With r2SCAN+rVV10//rev-vdW-DF2, we obtain for (CH₃)₂NNH₂* → N(CH₃)₂* + NH₂* on C₆H₆-precovered Mo(110) (1.7 C₆H₆/nm²) (slab cell with a surface area of 1.75 nm²) (remark: the same calculation in rev-vdW-DF2 missed its lab check on clean surfaces' barriers; any barrier to entering the layer is left out) an E_TS − E(gas-phase reactant) of -1.18 eV.

Calculations on the reaction Rh(acac)(cod)* → Rh(CH3C(O)CHC(CH2)O)(cod)* + H* on Rh(111) precovered with 7.6 O per nm² (1.57 nm² cell, acac: acetylacetonate, cod: 1,5-cyclooctadiene) with rev-vdW-DF2 (remark: this method missed its lab check on clean surfaces' barriers; the layer has a lower arrangement that the search missed; the layer rearranges into a higher form than its reference, and a lower one may exist; the search may have missed a lower arrangement of the layer; any barrier to entering the layer is left out) yield an E_TS − E(gas-phase reactant) of -0.86 eV.

With rev-vdW-DF2, we obtain for the decomposition of surface-bound SiH(CH₃)₃ to surface-bound Si(CH₃)₃ and H on Ru(0001) with 9.8 coadsorbed O atoms per nm² (slab cell with a surface area of 1.02 nm²) (remark: this method missed its lab check on clean surfaces' barriers; any barrier to entering the layer is left out) an E_TS − E(gas-phase reactant) of -1.09 eV.

With rev-vdW-DF2, we obtain for the surface reaction Ir(CH₂CHCH₂)₃_ads → Ir(CH₂CHCH₂)₂(CH₂CCH₂)_ads + H_ads on Ir(111) with 5.6 × 10¹⁴ cm⁻² of preadsorbed CO (slab cell with a surface area of 1.61 nm²) (remark: this method missed its lab check on clean surfaces' barriers; the barrier may be too low, as DFT didn't follow the whole path; any barrier to entering the layer is left out) an E_TS − E(gas-phase reactant) of -0.62 eV.

With RPBE//rev-vdW-DF2, we obtain for the splitting of surface-bound SiHCl₃ into surface-bound SiHCl₂ and Cl on the Ni/Si-terminated (111) face of NiSi already carrying 8.6 CO adsorbates per square nanometer (slab cell with a surface area of 1.16 nm²) (remark: the barrier may be too high, as the path starts above the reactants' lowest state; the surface itself rearranges; the layer rearranges into a higher form than its reference, and a lower one may exist; further bonds break past the saddle) an E_TS − E(gas-phase reactant) of 3.67 eV and a change in transition-state energy from the clean surface, with both energies relative to the gas of 2.56 eV.

Calculations on the reaction Co(tmeda)Cl2* → CoCl2* + tmeda* on Si-terminated CoSi2(111) precovered with 8.1 H per nm² (1.49 nm² cell, tmeda: tetramethylethylenediamine) with RPBE//rev-vdW-DF2 (remark: the layer has a lower arrangement that the search missed) yield an E_TS − E(gas-phase reactant) of 0.21 eV.

With rev-vdW-DF2, we obtain for the reaction MoI4* → MoI3* + I* on Si-terminated tetragonal MoSi2(112) precovered with 6.5 CH3 per nm² (1.24 nm² cell) (remark: this method missed its lab check on clean surfaces' barriers; the layer has a lower arrangement that the search missed; the barrier may be far too high, as the path may not begin at the reactant's lowest pose; the surface itself rearranges; the layer rearranges into a higher form than its reference, and a lower one may exist; close to its periodic image, so may depend on the cell's size; may include a further rebuilding of the surface; getting through the layer probably has a higher barrier) an E_TS − E(gas-phase reactant) of 0.35 eV.

With optB88-vdW//rev-vdW-DF2, we obtain for the reaction AlH₂(acac)* → AlH₂* + acac* on Al-terminated Ni₂Al₃(10-11) (acac: acetylacetonate) (remark: the same calculation in rev-vdW-DF2 missed its lab check; the saddle has no imaginary mode on a rigid slab; the barrier may be far too high, as the path may not begin at the reactant's lowest pose) an E_TS − E(gas-phase reactant) of -2.28 eV.

With r2SCAN+rVV10//rev-vdW-DF2, we obtain for the elementary step Si₃H₈* → SiH₃SiH₂* + SiH₃* over the Si termination of NbSi₂(10-12) in the presence of preadsorbed niobium (16.9 atoms/nm²) (slab cell with a surface area of 1.53 nm²) (remark: the same calculation in rev-vdW-DF2 missed its lab check on clean surfaces' barriers; the surface itself rearranges; the layer rearranges into a lower form than its reference; the layer is metastable; only an estimate, as no saddle converged; a reactant or product has no intact minimum) an E_TS − E(gas-phase reactant) of -2.77 eV.

Calculations on cleavage of WBr₅* into WBr₄* + Br* on a tetragonal WSi₂(112) slab terminated by Si and pre-covered by 4.8 CH₃ per nm² (slab cell with a surface area of 1.24 nm²) with RPBE//rev-vdW-DF2 (remark: the surface itself rearranges; the layer rearranges into a higher form than its reference, and a lower one may exist; any barrier to entering the layer is left out) yield an E_TS − E(gas-phase reactant) of 2.79 eV.